Calculations on rhodium interstitial in amorphous Al3O3N (in charge state 0, mean value across supercells) with r2SCAN (remark: a learned potential made the glass) yield a Bader atomic charge of Rh at the TS of the hop of -0.26 e, a transition-state total magnetic moment for migration of 1 μ_B, a nearest-neighbor distance of Rh at the transition state of migration of 2.12 Å and a host strain energy at the saddle point of the hop of 1.98 eV.
With r2SCAN, we obtain for Rh diffusing interstitially in N2TaTi (I4_1/amd, no. 141) (alloy with an ordered atomic arrangement) a QTAIM charge of Rh in the ground-state configuration of -0.18 e, a Rh magnetic moment in the lowest-energy configuration of 0 μ_B, a relaxation volume Ω_rel of the lowest-energy state of 24.2 Å³, a closest Rh-N contact in the lowest-energy structure of 1.98 Å and a closest Rh-Ti contact in the lowest-energy structure of 2.19 Å.
Calculations on Rh migration by the interstitial mechanism in Ta (P42/mnm) with r2SCAN yield a QTAIM charge of Rh in the ground-state configuration of -1.75 e, a Rh magnetic moment in the lowest-energy configuration of 0 μ_B, a relaxation volume Ω_rel of the lowest-energy state of 18.3 Å³ and a closest Rh-Ta contact in the lowest-energy structure of 2.33 Å.
Calculations on Mo-site Rh in trimolybdenum silicide (Pm-3n, no. 223) with r2SCAN yield a Bader charge on Rh of -0.71 e, a magnetic moment on the Rh atom of 0 μ_B, a V_rel of -0.8 Å³, a minimum Rh-Mo distance of 2.48 Å and a minimum Rh-Si distance of 2.71 Å.